Simulation summary

Within revPBE, Cd5SeTe4 in C2/m is found to have an E_form of -0.31 eV atom⁻¹.

ClNNb in Pmn21 was studied in TPSS (remark: doubtful: it includes the strain energy of another functional's geometry), where its E_form equals -0.95 eV atom⁻¹.

Within PET-OMat-S+D3(BJ) (machine-learned potential), Ga8S3Se3Te2 in P3m1 is found to have an E_form of -0.51 eV atom⁻¹.

Within r2SCAN, YbZrWO6 in P4mm (remark: doubtful: it includes the strain energy of another functional's geometry) is found to have an E_form of -3.04 eV atom⁻¹.

Within PBEsol, TiZrN2 in P-6m2 is found to have an E_form of -1.81 eV atom⁻¹.

Within LDA, Mo3Te8W in Imm2 (remark: doubtful: it includes the strain energy of another functional's geometry) is found to have an E_form of -0.19 eV atom⁻¹.

HfO6Pb2Sn in P4/mmm was studied in PBE, where its E_form equals -1.87 eV atom⁻¹.

BaCuSnS4 in I4mm was studied in revPBE, where its E_form equals -0.52 eV atom⁻¹.

Within PBEsol, InO6Sc2Y in R32 is found to have an E_form of -3.03 eV atom⁻¹.

Sc6AlN7 in R-3m was studied in PET-OMAD-S+D3(BJ) (machine-learned potential), where its E_form equals -2.10 eV atom⁻¹.

Within PW91, cubic lead(II) zirconate in Pm-3m (remark: doubtful: it includes the strain energy of another functional's geometry) is found to have an E_form of -2.49 eV atom⁻¹.

Within PBEsol, Au3CoCu2In6 in P2/m (remark: doubtful: it includes the strain energy of another functional's geometry) is found to have an E_form of -0.05 eV atom⁻¹.

MgO2Zn in Cm was studied in SevenNet-0 (machine-learned potential), where its E_form equals -2.07 eV atom⁻¹.

FeNi in Imma was studied in RPBE (remark: doubtful: it includes the strain energy of another functional's geometry), where its E_form equals 0.00 eV atom⁻¹.

Gd11Pd4Zn9 in Cmmm was studied in PBE+U, where its E_form equals -0.48 eV atom⁻¹.

Within MACE-MPA-0 (machine-learned potential), CuHg3 in Fm-3m is found to have an E_form of 0.29 eV atom⁻¹.